DFT results

Ag2Se (#62)
functional: r²SCAN+rVV10
incompressibility: 74 GPa

SeTi3 (#63), S_i
functional: r²SCAN
E_bind (single S interstitial): 1.95 eV
excess volume of the cell with one added S atom over the pristine cell: 15.6 Å³
difference in total cell magnetic moment (with minus without one interstitial S atom): 0.00 μB

Pd2Te3 (#166)
functional: r²SCAN
total magnetic moment per atom: 0.00 μB per atom

hexagonal B2Hf(11-20) surface
functional: r²SCAN
surface energy γ: 3.76 J/m²

ilmenite-type O3TiZn (#148), F_i
functional: the study of a defect (r²SCAN, against HSE06's band edges)
E_f(defect) at EF = (EV + EC)/2 for the most favorable chemical potentials: 2.36 eV
interstitial E_f at EF = Eg/2 (elemental chemical potential): -0.44 eV

Ru5Si3Zr2 (#166)
functional: GGA-PBEsol
shear elastic modulus: 107 GPa
Young's modulus of elasticity: 281 GPa

Sc3Tc(21-32) surface (#194)
functional: r²SCAN
remark: perhaps lowered by a distortion
surface energy γ: 1.19 J/m²

AgCu3O32Rh4S8 (#12)
functional: HSE
total magnetic moment per atom: 0.00 μB per atom

AsIrSe (#198)
functional: DD-r²SCANH with spin-orbit coupling
calculated bandgap: 1.93 eV

wurtsalt N2ZnZr (#156)
functional: HSE06+D3
V/N: 11.9 Å³ per atom

Ge64Pd (#166), P_i
functional: r²SCAN
excess volume of the cell with one added P atom over the pristine cell: 22.6 Å³
difference in total cell magnetic moment (with minus without one interstitial P atom): 0.00 μB

Al2As3In (#9), Cd_In
functional: the study of a defect (r²SCAN+rVV10, against HSE06's band edges)
E_f(defect) at EF = (EV + EC)/2 for the most favorable chemical potentials: 0.09 eV
mid-gap defect formation energy minimised over sites and allowed chemical potentials: 0.09 eV